Calculated properties

Compound	Space group	Case	Functional	r.m.s. atomic displacement √⟨u²⟩ relative to the lattice sites [angstrom]	Largest eigenvalue of the strain tensor relative to the volume-matched perfect crystal, in any cell, accurate to within 2 points [%]
Al3Sc	Pm-3m	randomly distributed substitutional S on Al sites, 2.9 per 100 lattice sites, or 4% of the Al sites	PBEsol	0.11	1.0